Simulation summary

| compound | symmetry | system | observed | theory | remark | computed E<sub>gap</sub> [eV] |
|---|---|---|---|---|---|---|
| cubic germanium(II) telluride | - | -3% isotropic strain within the (001) plane | unstrained GeTe (amorphous): optical gap 0.7 eV (298 K, Tauc extrapolation, optical absorption) | PBE | doubtful: so small a gap may close between the k-points | 0.06 |
| Nb2Mo2S5Se3 | P3m1 | - | - | rSCAN | - | 0.00 |
| indium gallium phosphide In<sub>5</sub>GaP<sub>6</sub> | Pm | - | - | HSE06 | - | 1.33 |
| SbNbS<sub>4</sub> | P-6m2 | - | - | r²SCAN+rVV10 | - | 0.00 |